Calculated properties

a free-standing (100) slab of tetragonal (P42/nmc) HfO₂ with 8 cation layers (indexed on a 3.6 × 3.6 × 5.2 Å cell, with 1 × (O added as a peroxide) on each face per 37 Å² cell) was studied in r2SCAN on r2SCAN+rVV10 geometries (remark: not checked against measurements; it may have no barrier to the lower form; only metastable), where its γ_surf (mean of both faces, relative to the crystal and free O2 at 0 K) equals 1.7 J m⁻², its relative energy (references: bulk monoclinic P21/c and free O₂, 0 K) equals 647.4 meV per cation and its vacuum-level difference ΔE_vac between the two sides (absolute value) equals 0.00 eV.